Ba₂AgP₂O₈ (space group P2₁/c) / r2SCAN meta-GGA / formation energy: -2.50 eV per atom
Cd2Ru2O7 (space group Fd-3m) / r2SCAN meta-GGA / gain of a spin spiral over the lowest collinear order: 0.0 meV per magnetic atom / twist of the spin spiral: 0 ° per nm / angle from collinear of the spiral's nearest spins that turn: 0.00 °
LiYZrON2 (space group P3m1) / r2SCAN+rVV10 / bulk modulus: 124 GPa
PbGe₂O₆ (space group P2₁2₁2), (011) face, terminated at a different atomic plane / r2SCAN meta-GGA / surface energy: 1.28 J/m²
W2Au3P5 (space group Pmn21) / r2SCAN+rVV10 / formation energy: -0.23 eV per atom
B1 zinc monoxide / HSE06 hybrid DFT / calculated band gap: 2.73 eV [measured: ZnO (hexagonal): band gap 3.3 eV (298 K, direct, approximate)]
NiW₂Sr (space group I4/mmm) / r2SCAN meta-GGA / volume: 19.5 Å³ per atom
Ta₂AgYTe₆ (space group P1̄) / r2SCAN+rVV10 / density: 7.76 g/cm³ / energy above competing phases: 46 meV/atom / cohesive energy: 4.57 eV/atom / states at Fermi level: 0.38 per eV per atom
VLuGe (space group I4/mmm), temperature: 300 / Boltzmann equation in PET-OMat, on a structure that the potential relaxed and DFT didn't (remark: without scattering by electrons or spins; metallic, and in good metals electrons carry most of the heat; the lattice part leaves out scattering by electrons, so may be too high) / lattice thermal conductivity along b at 300 K by the Boltzmann equation in a learned potential: 6.37 W/(m K) / lattice thermal conductivity along c at 300 K by the Boltzmann equation in a learned potential: 4.55 W/(m K)
lithium iron sulfate fluoride (space group P2₁/c) / r2SCAN+U / density: 3.12 g/cm³ / energy above competing phases: 49 meV/atom [measured: LiFe(SO4)F (triclinic, P-1): density 3.23 g/cm³]
Cd₃SeS₂ (space group Cc) / r2SCAN+rVV10 / formation energy: -0.76 eV per atom
GeSi₂Te₅ (space group P2₁/c) / r2SCAN+rVV10 / formation energy: -0.06 eV per atom